Calculated properties

NaZn2AlS4 [I-42m]
functional: r²SCAN+rVV10
incompressibility: 65 GPa

D03 Ta3W [Fm-3m]
functional: r2SCAN
incompressibility: 230 GPa

VMo [Cmmm]
functional: r2SCAN
incompressibility: 234 GPa

MgHgF4 [P21/c]
functional: r2SCAN
incompressibility: 79 GPa

CaCu6In6 [Immm]
functional: r2SCAN
incompressibility: 90 GPa

LiLa2Sn6 [Cmmm]
functional: r2SCAN
incompressibility: 54 GPa

TbZrPt6 [Fm-3m]
functional: r2SCAN
incompressibility: 215 GPa

Tb4Se5 [I4/m]
functional: r2SCAN
incompressibility: 67 GPa